Simulation summary

At the r2SCAN level, an H atom (of a hydroxyl; nearest O at 0.992 and 1.73 Å; its O has In at 2.13 Å (which has 6 O), In at 2.16 Å (6 O)) at interstitial H (charge +1; as a hydroxyl; nearest metals In at 2.6 Å, In at 2.7 Å, In at 3.0 Å, In at 3.1 Å and In at 3.1 Å) in amorphous In-Zn-O with In:Zn = 2:1 (remark: such values missed their lab check, which had only other elements; a learned potential made the glass; includes a lasting rearrangement of the glass) shows a ²H C_Q of 0.214 MHz and a quadrupole asymmetry parameter η of 0.06.

At the r2SCAN with HSE06 band edges + a polaron self-interaction correction level, Bi(Si) in Si2CN4 (silicon carbodiimide nitride) (space group Aea2, orthorhombic) (remark: such peaks were too low in GaN; this method missed its lab check on levels) shows a photoluminescence peak energy for radiative recombination of a conduction-band electron with the defect in charge state 0 of 2.98 eV.